Computed values

bare TiN(100), reaction GaCl3 → GaCl2* + Cl* at a full inhibitor layer of butanethiol (bound by BuSH → C4H9S* + ½ H2; 5.6 per nm²), 1.78 nm² cell
functional: optB88-vdW//r2SCAN+rVV10
remark: not checked against measurements; other bonds change too; the inhibitors move aside, over an unknown barrier; the reference layer relaxed to a lower form
E(adsorbed products) − E(separated reactants): 0.49 eV

bare TaN(100), cubic phase, distorted, reaction [C2H3O2]* + MoO2Cl2 → Cl* + [C2H3O2]MoO2Cl* at a full inhibitor layer of acetic acid (bound by AcOH → C2H3O2* + ½ H2; 5.2 per nm²), supercell area of 1.54 nm²
functional: r2SCAN+rVV10
remark: not checked against measurements; in the adsorbed product the ligand only bridges to the surface; its electronic state is in doubt; the ideal slab's distortion is peculiar to this cell
E(adsorbed products) − E(separated reactants): -0.73 eV

a-HfO<sub>2</sub> (6.7 OH/nm²), reaction O-H* + Hf(OiPr)4 → O-Hf(OiPr)3* + iPrOH (Hf(OiPr)4 = tetraisopropoxohafnium) at a full inhibitor layer of (dimethylamino)trimethylsilane (bound by SiMe3(NMe2) + H* → SiC3H9* + C2H7N; 2.5 per nm²), less one molecule per cell,, 1.19 nm² surface unit cell, gas-phase pressure of 10 Pa
functional: transition-state theory on optB88-vdW//r2SCAN+rVV10
remark: not checked against measurements; one patch of a glass that a learned potential made; with estimated vibrations
log10 of the first-order rate constant for reaction of the adsorbed species, in s⁻¹, at 250 °C: 8.2

θ-TaN(0001), with a full layer of NH in the places of the next N versus amorphous HfO2 with 6.7 OH per nm², initial uptake of tetrakis(dimethylamido)hafnium with no inhibitor, precursor supplied at 10 Pa
functional: transition-state theory on rev-vdW-DF2//r2SCAN+rVV10 (no better than guessing on published processes)
remark: this method missed its lab check on sticking probabilities; first steps on ideal surfaces, not a film's selectivity; one patch of a glass that a learned potential made; this approach missed its lab check on selectivity
log10 relative uptake rate of TaN with a NH adlayer with respect to HfO<sub>2</sub> at 150 °C: -12.8
log10 relative uptake rate of TaN with a NH adlayer with respect to HfO<sub>2</sub> at 250 °C: -12.4
log10 relative uptake rate of TaN with a NH adlayer with respect to HfO<sub>2</sub> at 350 °C: -12.0

fluorine-functionalized amorphous Al<sub>2</sub>O<sub>3</sub> at a coverage of 7.2 F/nm², reaction F* + HfCl4 → Cl* + HfFCl3 at a full inhibitor layer of (dimethylamino)trimethylsilane (bound by SiMe3(NMe2) → SiMe3(NMe2)*; 0.9 per nm²), 1.11 nm² surface unit cell, gas-phase pressure of 10 Pa
functional: transition-state theory on rev-vdW-DF2//r2SCAN+rVV10
remark: not checked against measurements; one patch of a glass that a learned potential made; the slab has a lower form; with estimated vibrations
E<sub>a</sub>,des of the gaseous product at 250 °C (Arrhenius): 1.02 eV
log10 k<sub>des</sub> (k<sub>des</sub> in s⁻¹) for the gaseous product at 250 °C: 7.9

a-MoO<sub>3</sub> surface (4.1 OH nm⁻²) representing the native oxide of molybdenum, reaction O-H* + Ru(tmm)(CO)3 → O-Ru(CO)3(tmm·H)* (Ru(tmm)(CO)3 = tricarbonyl(trimethylenemethane)ruthenium) at a full inhibitor layer of pyridine (bound by pyridine → C5H4N* + H*; 2.0 per nm²), less one molecule per cell,, supercell area of 1.46 nm²
functional: HSE06-D3(BJ)//r2SCAN+rVV10
remark: not checked against measurements; a structure isn't fully relaxed; from a constrained structure, not a true saddle; one patch of a glass that a learned potential made
energy of the transition state with respect to the separated reactants: 0.18 eV
E<sub>a</sub> from the adsorbed state: 0.97 eV
ΔE‡ shift of the TS level by the inhibitor (inhibited − uninhibited, best site on each): 0.20 eV

bare W(110), tris(tert-butoxy)(hydroxy)silane adsorbed on a full inhibitor layer of butanethiol (bound by BuSH → C4H9S* + ½ H2; 6.1 per nm²), less one molecule per cell,, 1.48 nm² cell
functional: transition-state theory on optB88-vdW//r2SCAN+rVV10
remark: not checked against measurements; the reference layer relaxed to a lower form; with estimated vibrations
log10 of the molecular desorption rate constant in s⁻¹ at 150 °C: 9.0
log10 of the molecular desorption rate constant in s⁻¹ at 250 °C: 11.0
log10 of the molecular desorption rate constant in s⁻¹ at 350 °C: 12.4

pristine Ru(0001), reaction [C2H3O2]* + HfCp2Me2 → Me* + [C2H3O2]Hf(C5H5)2Me* (HfCp2Me2 = bis(cyclopentadienyl)dimethylhafnium) at a full inhibitor layer of acetic acid (bound by AcOH → C2H3O2* + ½ H2; 7.6 per nm²), 1.57 nm² surface unit cell, gas-phase pressure of 10 Pa
functional: transition-state theory on optB88-vdW//r2SCAN+rVV10
remark: not checked against measurements; from a constrained structure, not a true saddle; with estimated vibrations
Arrhenius parameter E<sub>a</sub> for the rate constant from the adsorbed state at 250 °C: 4.70 eV
log10 of the first-order rate constant for reaction of the adsorbed species, in s⁻¹, at 250 °C: -34.8
log10 γ (γ = reaction probability per collision) at 250 °C: -47.6

Cl-covered Cu(100) (θ = 0.5 ML, fourfold hollow, c(2×2)), reaction Ru(tmm)(CO)3 → C7H5O3Ru* + H* (by C-H scission, on the surface's metal atoms; Ru(tmm)(CO)3 = tricarbonyl(trimethylenemethane)ruthenium), 1.01 nm² surface unit cell, gas-phase pressure of 10 Pa
functional: transition-state theory on r2SCAN+rVV10
remark: this method missed its lab check on sticking probabilities; a higher saddle may lie on the way; with estimated vibrations
log10 A (s⁻¹), reaction from the adsorbed state, 250 °C: 12.2
log10 of the first-order rate constant for reaction of the adsorbed species, in s⁻¹, at 250 °C: -13.7

a-SiO<sub>2</sub> (4.1 OH/nm²), HfCl4 adsorbed on a full inhibitor layer of (dimethylamino)dimethyl(3,3,3-trifluoropropyl)silane (bound by SiMe2(C2H4CF3)(NMe2) + H* → SiC5H10F3* + C2H7N; 2.1 per nm²), less one molecule per cell,, supercell area of 1.45 nm²
functional: transition-state theory on ωB97M-V//r2SCAN+rVV10
remark: not checked against measurements; one patch of a glass that a learned potential made; the slab has a lower form; with estimated vibrations
Arrhenius parameter E<sub>a</sub> of molecular desorption at 250 °C: 1.02 eV
log10 of the molecular desorption rate constant in s⁻¹ at 150 °C: 5.6
log10 of the molecular desorption rate constant in s⁻¹ at 250 °C: 7.9
log10 of the molecular desorption rate constant in s⁻¹ at 350 °C: 9.5

β-Si3N4(0001) with 6.0 Cl and 6.0 NH per nm², bis(cyclopentadienyl)ruthenium adsorbed, 1.50 nm² cell
functional: HSE06-D3(BJ)//r2SCAN+rVV10
remark: not checked against measurements
molecular adsorption energy, E(surface + molecule) − E(surface) − E(molecule): -0.51 eV

pristine Mo(110), reaction [C4H9O3P]H* + MoF6 → [C4H9O3P]MoF5* + HF at a full inhibitor layer of butylphosphonic acid (bound by BuPO3H2 → PC4H10O3* + ½ H2; 5.9 per nm²), less one molecule per cell,, 1.54 nm² surface unit cell, gas-phase pressure of 10 Pa
functional: transition-state theory on r2SCAN+rVV10
remark: not checked against measurements; each molecule is taken to wait as the bound ion; from a constrained structure, not a true saddle; the adsorbed precursor is ionized, so this holds only at about one per cell; the reference layer relaxed to a lower form; the top may be a constrained point on the way into the layer; with estimated vibrations
log10 of the net rate per site in s⁻¹ at 250 °C, ignoring competing reactions: 1.3
log10 of the net rate per site in s⁻¹ at 400 °C, ignoring competing reactions: 3.6
log10 of the net rate per site in s⁻¹ at 550 °C, ignoring competing reactions: 4.1

Si(100)-(2×1), with one NH2 and one H on each dimer, and every NH2 on the same side of the row, reaction [C4H9S]* + HfCl4 → Cl* + [C4H9S]HfCl3 at a full inhibitor layer of butanethiol (bound by BuSH + NH2* → C4H9S* + NH3; 3.4 per nm²), 1.18 nm² cell, gas at 10 Pa
functional: transition-state theory on r2SCAN+rVV10
remark: not checked against measurements; an unconfirmed saddle; with estimated vibrations
Arrhenius parameter E<sub>a</sub> for the rate constant from the adsorbed state at 250 °C: 1.44 eV
log10 A (s⁻¹), reaction from the adsorbed state, 250 °C: 13.1
log10 of the first-order rate constant for reaction of the adsorbed species, in s⁻¹, at 250 °C: -0.8
lg(k<sub>rev</sub>/s⁻¹), T = 250 °C: 6.7
log10 γ (γ = reaction probability per collision) at 250 °C: -9.8

bare Rh(111), (dimethylamino)trimethylsilane adsorbed, 0.99 nm² cell
functional: transition-state theory on rev-vdW-DF2//r2SCAN+rVV10
remark: this method missed its lab check on desorption; its electronic state is in doubt; r2SCAN+rVV10's magnetism here may be an artefact
Arrhenius parameter E<sub>a</sub> of molecular desorption at 250 °C: 1.13 eV
log10 of the molecular desorption rate constant in s⁻¹ at 150 °C: 5.4
log10 of the molecular desorption rate constant in s⁻¹ at 250 °C: 8.0
log10 of the molecular desorption rate constant in s⁻¹ at 350 °C: 9.7
log10 of the molecular desorption rate constant in s⁻¹ at 450 °C: 10.9

pristine Co(0001), bis(cyclopentadienyl)dimethylhafnium adsorbed, supercell area of 0.84 nm²
functional: optB88-vdW//r2SCAN+rVV10
remark: not checked against measurements
molecular adsorption energy, E(surface + molecule) − E(surface) − E(molecule): -1.05 eV

disordered RuO2 layer on Ru(0001), with 3.8 OH per nm² (a model of ruthenium's native oxide), reaction O-H* + Ru(EtCp)2 → O-Ru(EtCp)* + EtCpH (Ru(EtCp)2 = bis(ethylcyclopentadienyl)ruthenium) at a full inhibitor layer of acetic acid (bound by AcOH + OH* → C2H3O2* + H2O; 3.8 per nm²), less one molecule per cell,, 1.57 nm² cell, gas at 10 Pa
functional: transition-state theory on rev-vdW-DF2//r2SCAN+rVV10
remark: not checked against measurements; its electronic state is in doubt; one patch of a glass that a learned potential made; the reference layer relaxed to a lower form; with estimated vibrations
log10 of the net rate per site in s⁻¹ at 150 °C, ignoring competing reactions: -17.6
log10 of the net rate per site in s⁻¹ at 250 °C, ignoring competing reactions: -14.5
log10 of the net rate per site in s⁻¹ at 350 °C, ignoring competing reactions: -12.5